{"compound": "splitting of CCH2CHCH(O)CHC* into co-products CHCH(O)CHC* and CH2C* on the (0001) face of ruthenium", "method": "rev-vdW-DF2", "breaking C–C bond length in the transition state [Å]": 1.98, "imaginary frequency of the transition state (magnitude, rigid slab) [cm^-1]": 217, "q_Bader(ads) at the TS [e]": -1.64, "zero-point vibrational energy correction to the forward reaction barrier [eV]": -0.05}
{"compound": "splitting of CCHC(O)CHCC* into co-products CCCHCO* and CHC* on the (110) face of molybdenum", "method": "rev-vdW-DF2", "breaking C–C bond length in the transition state [Å]": 2.00, "imaginary frequency of the transition state (magnitude, rigid slab) [cm^-1]": 379, "q_Bader(ads) at the TS [e]": -3.23, "zero-point vibrational energy correction to the forward reaction barrier [eV]": -0.09}